Zn-doped GaP (1×10¹³ cm⁻³) under +0.6% strain by VASP (r2SCAN) -> impurity binding energy 52.6 meV, root-mean-square radius 2.16 nm